Simulation summary

InAs, Vac_As^× defect, 32 atoms per supercell / vdW-DF-C09 / computed energy gap between occupied and unoccupied states: 0.000 eV
AlSn5Ge8Te14 (space group Cm), far pair / WC / computed energy gap between occupied and unoccupied states: 0.000 eV
Ga7PAs6 (space group Cm), Vac_As^× defect (site 4 of 6), 28 atoms per supercell / PBEsol (remark: doubtful: it relaxed to a cell whose proportions differ from the given one's by over 8%) / computed energy gap between occupied and unoccupied states: 0.000 eV
In2S3 (space group P1), Sb substituting for S (site 2 of 3), 1 in 21 / HISS / computed energy gap between occupied and unoccupied states: 0.962 eV / net spin magnetic moment per cell: 1 μB / maximum local spin moment: 0.279 μB
Mn3ZnF8 (space group C222), neutral F vacancy (site 1 of 3), 36-atom cell / CAM-B3LYP (remark: not the ground state) / computed energy gap between occupied and unoccupied states: 4.414 eV / net spin magnetic moment per cell: 44 μB / maximum local spin moment: 4.485 μB
antiperovskite Sr3SnO (space group Pm-3m), Si substituting for Sn, 1 in 7 / HSE06 / computed energy gap between occupied and unoccupied states: 0.192 eV
Sn3Ca9O2 (space group P-3m1), As_Sn defect (site 2 of 2), 1 out of 6 / PBEsol / computed energy gap between occupied and unoccupied states: 0.000 eV
Y6RuI10 (space group P-1) / GW (G0W0@r2SCAN) / computed energy gap between occupied and unoccupied states: 1.140 eV
Mo2TlO2Cl7 (space group Pmmn), Vac_Cl^× defect (site 2 of 3), 24 atoms per supercell / HSE06 / computed energy gap between occupied and unoccupied states: 0.627 eV / net spin magnetic moment per cell: 3 μB / maximum local spin moment: 0.867 μB
In5P3AsSb (space group Cm), Vac_P^× defect (site 2 of 3), 30 atoms per supercell / r2SCAN / computed energy gap between occupied and unoccupied states: 0.000 eV
Al3Ga3N4P2 (space group P-4m2), Al_P^× defect, 48 atoms per supercell / HSE06 / computed energy gap between occupied and unoccupied states: 0.000 eV / maximum local spin moment: 0.000 μB
TiZrAl4O10 (space group Amm2), Vac_O^× defect (next to 2 Al and 2 Ti), 48 atoms per supercell / DSH / computed energy gap between occupied and unoccupied states: 3.715 eV